| Compound | Symmetry | Theory | Remark | Result |
|---|---|---|---|---|
| monoclinic Ta5Co | C2/m | PET-OMat-S (machine-learned potential) | - | atomic volume 17.0 Å3/atom |
| cubic K3SbTe4 | I-43m | DFT-PBEsol | - | softest optical mode frequency at q = 0 (negative if unstable) 28.56 cm^-1 |
| tetragonal Pb2ClF5 | I4mm | hybrid DFT (HSE06) | - | formation enthalpy -1.94 eV/atom |
| trigonal ZrAs2O6F2 | P-3m1 | HSE06+D3 | doubtful: two programs disagree under rVV10 | c-axis lattice parameter 6.093 Å |